Computed values

Calculations on epsilon-Cu3Sb (Pmmn) with r2SCAN meta-GGA yield a calculated density of 8.88 g/cm³, a ΔE vs. competing phases of 101 meV per atom, a cohesive energy Ec of 3.46 eV atom⁻¹ and a density of states at the Fermi energy of 0.26 per eV per atom.
Calculations on nickel vanadium oxide (Ni7VO16) (P-3m1) with r²SCAN+U+rVV10 yield a calculated density of 5.07 g/cm³, a ΔE vs. competing phases of 225 meV per atom and a density of states at the Fermi energy of 0.10 per eV per atom.
Calculations on the Mg-Pd-Cd-Tl compound Mg2Pd4CdTl (Pbam) with r2SCAN meta-GGA yield a calculated density of 9.69 g/cm³, a ΔE vs. competing phases of 76 meV per atom, a cohesive energy Ec of 3.34 eV atom⁻¹ and a density of states at the Fermi energy of 0.38 per eV per atom.
Calculations on CsCl-type AgSc with GGA-PBEsol yield a calculated density of 6.56 g/cm³, a ΔE vs. competing phases of -25 meV per atom and a density of states at the Fermi energy of 0.76 per eV per atom.
Calculations on Cu2CdSnTe2Se2 (Fmm2) with r²SCAN+rVV10 yield a calculated density of 5.95 g/cm³, a ΔE vs. competing phases of 32 meV per atom and a cohesive energy Ec of 3.26 eV atom⁻¹.
Calculations on Zr3CSb (Cmcm) with r2SCAN meta-GGA yield a calculated density of 7.20 g/cm³, a ΔE vs. competing phases of -39 meV per atom, a cohesive energy Ec of 6.35 eV atom⁻¹ and a density of states at the Fermi energy of 0.45 per eV per atom.
Calculations on yttrium iron silicide (YFeSi2) (P2_1/m) with r2SCAN meta-GGA yield a calculated density of 5.12 g/cm³, a ΔE vs. competing phases of -14 meV per atom, a cohesive energy Ec of 5.16 eV atom⁻¹ and a density of states at the Fermi energy of 0.35 per eV per atom.
With r²SCANh, we obtain for LuTm7Pb16Sb8O48 (C2) a calculated density of 9.49 g/cm³ and a ΔE vs. competing phases of 23 meV per atom.
With r2SCAN meta-GGA, we obtain for the Ba-Pd compound Ba4Pd3 (I-43d) a calculated density of 6.10 g/cm³, a ΔE vs. competing phases of 19 meV per atom, a cohesive energy Ec of 3.43 eV atom⁻¹ and a density of states at the Fermi energy of 0.41 per eV per atom.
With r2SCAN meta-GGA, we obtain for NaGeN (P63mc) a calculated density of 4.31 g/cm³, a ΔE vs. competing phases of 53 meV per atom and a cohesive energy Ec of 3.48 eV atom⁻¹.
Experimentally, NpO2F2 (R-3m) has a density of 6.41 g/cm³ (calculated from X-ray cell, X-ray diffraction). Calculations on neptunyl(VI) fluoride (NpO2F2) (R-3m) with r²SCAN+rVV10 yield a calculated density of 6.74 g/cm³, a ΔE vs. competing phases of 11 meV per atom and a cohesive energy Ec of 5.72 eV atom⁻¹.
Experimentally, TlCl2 (I41/a) has a density of 4.64 g/cm³ (scheelite type). Calculations on thallium chloride (TlCl2) (I4_1/a) with r²SCAN+rVV10 yield a calculated density of 4.99 g/cm³, a ΔE vs. competing phases of 12 meV per atom and a cohesive energy Ec of 2.70 eV atom⁻¹.
As measured, CrB (I41/amd) has a density of 6200 kg/m³ (tetragonal). With r2SCAN meta-GGA, we obtain for tetragonal chromium monoboride a calculated density of 6.33 g/cm³, a ΔE vs. competing phases of -60 meV per atom, a cohesive energy Ec of 5.26 eV atom⁻¹ and a density of states at the Fermi energy of 0.47 per eV per atom.
With r2SCAN meta-GGA, we obtain for the Mg-Co compound MgCo (Fd-3m) a calculated density of 4.54 g/cm³, a ΔE vs. competing phases of 42 meV per atom, a cohesive energy Ec of 3.18 eV atom⁻¹ and a density of states at the Fermi energy of 0.75 per eV per atom.
When Sr2SiO4 (phase not stated) is measured, the density is 4.506 g/cm³. Calculations on beta-Sr2SiO4 (P21/c) with r²SCAN+rVV10 yield a calculated density of 4.60 g/cm³, a ΔE vs. competing phases of -64 meV per atom and a cohesive energy Ec of 6.23 eV atom⁻¹.
Calculations on Ho2PSe (Pmmn) with r2SCAN meta-GGA yield a calculated density of 7.99 g/cm³, a ΔE vs. competing phases of -11 meV per atom and a density of states at the Fermi energy of 0.26 per eV per atom.
Calculations on copper mercury indium sulfide (CuHg2InS4) (I-4) with r2SCAN meta-GGA yield a calculated density of 6.26 g/cm³, a ΔE vs. competing phases of 10 meV per atom and a cohesive energy Ec of 2.80 eV atom⁻¹.
Calculations on neodymium zinc silicide (Nd2ZnSi3) (Imm2) with r2SCAN meta-GGA yield a calculated density of 5.88 g/cm³, a ΔE vs. competing phases of -19 meV per atom and a density of states at the Fermi energy of 0.17 per eV per atom.
Calculations on Cs3GeTe3 (C2/c) with r²SCAN+rVV10 yield a calculated density of 4.65 g/cm³, a ΔE vs. competing phases of -66 meV per atom and a cohesive energy Ec of 3.00 eV atom⁻¹.
With r²SCAN+U+rVV10, we obtain for manganese tin chloride (Mn2SnCl6) (P-31m) a calculated density of 3.28 g/cm³ and a ΔE vs. competing phases of 22 meV per atom.
Calculations on strontium bismuth tungsten oxide (Sr7BiW16O48) (P1) with r²SCAN+U yield a calculated density of 7.31 g/cm³ and a ΔE vs. competing phases of 93 meV per atom.
Calculations on La24Ti11SnO60 (Pm) with r2SCAN meta-GGA yield a calculated density of 5.49 g/cm³, a ΔE vs. competing phases of 5 meV per atom and a cohesive energy Ec of 6.95 eV atom⁻¹.
Calculations on magnesium zinc sulfide (Mg2ZnS3) (Cmc2_1) with r2SCAN meta-GGA yield a calculated density of 2.69 g/cm³, a ΔE vs. competing phases of 24 meV per atom and a cohesive energy Ec of 3.71 eV atom⁻¹.
Experiment gives Ca3Ga3TaSi2O14 (P321) a density of 4.63 g/cm³ (langasite type, single crystal, 298 K). Calculations on langasite-type catangasite with r2SCAN meta-GGA yield a calculated density of 4.63 g/cm³, a ΔE vs. competing phases of 4 meV per atom and a cohesive energy Ec of 6.03 eV atom⁻¹.